Calculated properties

[DFT (PBEsol)] Nb₂Cs₃S₁₁ in C2/c: elastic Debye temperature = 137.1 K
[optPBE-vdW] MoBaS₄ in I4₁/a: hole mass (harmonic mean over directions) = 1.323 m_e